DFT results

(001) TiNi₄P₂ surface in P4₂/mnm, d_slab = 5.3 Å by PBEsol → work function 4.72 eV